Computed values

I4 K1 Na2 Rb1 in P2/m / r2SCAN+rVV10 shifted to the HSE06 gap / zero-frequency electronic refractive index: 1.78 / clamped-ion dielectric permittivity ε(∞): 3.17 / refractive index n (λ = 589 nm): 1.82 / long-wavelength Δn: 0.006 / birefringence Δn at 589 nm: 0.007 / Abbe number: 26
Cs3 H8 Tc1 in I-42m / r2SCAN shifted to the HSE06 gap / zero-frequency electronic refractive index: 1.84 / clamped-ion dielectric permittivity ε(∞): 3.39 / refractive index n (λ = 589 nm): 1.89 / long-wavelength Δn: 0.021 / birefringence Δn at 589 nm: 0.031 / Abbe number: 23